First-principles data

formula  symmetry  case  experiment  method  remark  result
Y6Ga2CN  P4/mmm  1 + 1 superlattice  -  PET-MAD-S 1.6 (machine-learned potential)  -  E_form -0.91 eV per atom
tetragonal YIrAs  I41md  -  -  DFT-r2SCAN  -  D(E) averaged from about 0.4 eV below to about 0.4 eV above E_F 0.460 states/eV per atom
orthorhombic MgZrCo2Ni2  Imm2  SL with (m, n) = (1, 1)  -  DFT-r2SCAN  doubtful  E_form -0.25 eV per atom
β-MoB2  R-3m  -  -  DFT-PBEsol  -  D(E) averaged from about 0.4 eV below to about 0.4 eV above E_F 0.292 states/eV per atom
trigonal In4Bi  P-3m1  -  -  WC+SOC  doubtful: differences from other cells or methods may come from unequal k-meshes, smearings or other settings  D(E) averaged from about 0.4 eV below to about 0.4 eV above E_F 0.471 states/eV per atom
tetragonal Co2CuAl2  I4mm  -  -  r²SCAN+rVV10  doubtful: it includes the strain energy of another functional's geometry  E_form -0.29 eV per atom
cubic LaAlO3  Pm-3m  -  LaAlO3 (perovskite): band gap 5.6 eV (d-state bandgap)  MS2  -  computed bandgap energy 3.67 eV
trigonal Mg2Ag3In  P-3m1  -  -  MACE-MPA-0 (machine-learned potential)  -  incompressibility 60 GPa